Simulation summary

Task: estimate the AM05 result for ScNbPt2 (space group #38) (remark: doubtful: it includes the strain energy of another functional's geometry).
Answer: E_form -0.8 eV/atom

Task: estimate the DFT-LDA result for WC-type HfN (remark: doubtful: it includes the strain energy of another functional's geometry).
Answer: E_form -1.8 eV/atom
In experiments on HfN (NaCl type, Fm-3m), the formation enthalpy is -369.4 kJ/mol.

Task: estimate the DFT (PBE) result for LaBiGa2O6 (space group #146).
Answer: E_form -2.1 eV/atom

Task: estimate the PBE+U result for Cs3V2O2F7 (space group C2/c).
Answer: E_form -3.0 eV/atom